First-principles data

Q: What does r2SCAN give for the (110) surface of In2PSb (space group Amm2) (3.6 Å film)?
A: The electronic DOS in a window of about ±0.2 eV centered on the Fermi energy is 0.345 states/eV per atom.

Q: What does LDA give for a neutral Pt vacancy in PtAgF6 (space group R-3) (32-atom cell)?
A: The electronic DOS in a window of about ±0.4 eV centered on the Fermi energy is 0.722 states/eV per atom.

Q: What does r²SCAN+D3(BJ) give for a 2D sheet of BiHfTe (space group R-3m) (number of layers: 1)?
A: The energy of cleavage is 0.4 J m-2.

Task: estimate the BEEF-vdW result for a 2D sheet of SnVSSe₃ (space group Pm) (number of layers: 1).
Answer: formation enthalpy -0.4 eV atom⁻¹